Task: estimate the DFT (PBE) result for BCrS3 [R-3].
Answer: net moment 0.0 μB/atom

Q: What does r2SCAN meta-GGA give for Ge4Li2Mn4Th [I4/mmm]?
A: The energy of formation is -0.4 eV/atom.

Q: What does r2SCAN meta-GGA give for sodium hexachlorozirconate (Na2ZrCl6) [P321]?
A: The volume is 27 Å³/atom.

Task: estimate the DFT (PBE) result for B2C4Ti5 [R-3m].
Answer: energy of formation -0.7 eV/atom

Q: What does r2SCAN+rVV10 give for Ca2PCl [R-3m]?
A: The energy of formation is -2.0 eV/atom.

Q: What does r2SCAN meta-GGA give for Fe2GeO4 [Fd-3m]?
A: The energy of formation is -1.5 eV/atom.

Q: What does DFT (PBE) give for ordered Cs2.5Na0.5S [I4/mcm]?
A: The density is 2.68 g/cm³ and the cohesive energy is 2.08 eV/atom.

Q: What does r2SCAN+U+rVV10 give for FeI6Nb [P1]?
A: The theoretical least direct gap is 0.44 eV.

Q: What does r2SCAN meta-GGA give for Na3OsO4(OH)2 [P21/m]?
A: The energy of formation is -1.5 eV/atom.

Task: estimate the r2SCAN+U result for F7FeNiRb [Pc].
Answer: volume 14 Å³/atom

Task: estimate the DFT (PBE) result for AlCrO2(OH)2 [Pmc21].
Answer: energy of formation -1.9 eV/atom

Q: What does r2SCAN meta-GGA give for AuFe2Mn [P4mm]?
A: The volume is 14 Å³/atom.